reaction TiF4* + SiH3* → TiF3* + SiH3F* on Si-terminated C49-TiSi2(021) (axes a < c < b); harmonic transition-state theory on r2SCAN+rVV10//rev-vdW-DF2 (remark: the same calculation in rev-vdW-DF2 missed its lab check on barriers; the surface itself rearranges; only an estimate, as no saddle converged; further bonds break past the saddle); log10 of the site-normalized backward rate constant in s⁻¹ at unit coverages, 300 °C 6.8
reaction H2* → 2 H* on Ru(0001) precovered with 2.5 chd per nm², 1.59 nm² cell, chd: 1,3-cyclohexadiene; harmonic transition-state theory on r2SCAN+rVV10//rev-vdW-DF2 (remark: the same calculation in rev-vdW-DF2 missed its lab check on clean surfaces' barriers); log10 of the site-normalized backward rate constant in s⁻¹ at unit coverages, 300 °C 6.7; log10 γ (reaction probability per gas-phase collision with the surface, no blocking by the layer, 300 °C) 0.0